compound & system & functional & remark & shortest bond length between an Cl atom of the adsorbate and an Rh atom of the surface [Å] & largest change in Si–Cl bond distance upon adsorption [Å] \\
\hline
SiCl4 adsorbed on bare Rh(111) & coverage 1.01 per nm², intact & r2SCAN+rVV10 & at best metastable, as a reacted form is lower in r2SCAN+rVV10 & 2.75 & 0.012 \\